1. tetragonal CrCs2Cl4 (space group I4/mmm): PBEsol lattice parameter a 5.034 angstrom, c-axis length 16.47 angstrom, ρ_calc 3.658 g/cm^3, ⟨d_NN⟩ 2.733 angstrom, minimum first-shell distance around Cr 2.407 angstrom, maximum first-shell Cr–neighbour separation r_max 2.517 angstrom [expt.: a = 5.215, c = 16.46 Å (tetragonal)]
2. tetragonal Ru2Ba3O7 (space group I4/mmm): PBEsol (remark: doubtful) lattice parameter a 3.949 angstrom, minimum first-shell distance around O 1.975 angstrom, maximum first-shell O–neighbour separation r_max 2.045 angstrom
3. cubic AgKSiF6 (space group F-43m): PBE lattice parameter a 8.377 angstrom, ρ_calc 3.266 g/cm^3, ⟨d_NN⟩ 1.944 angstrom
4. Sn3SeO6 (space group P-1), -0.8% biaxial strain in the (001) plane: rev-vdW-DF2 lattice parameter a 5.572 angstrom, unit-cell edge length b 7.176 angstrom, c-axis length 8.348 angstrom, ρ_calc 5.409 g/cm^3, ⟨d_NN⟩ 1.937 angstrom, minimum first-shell distance around Sn 2.162 angstrom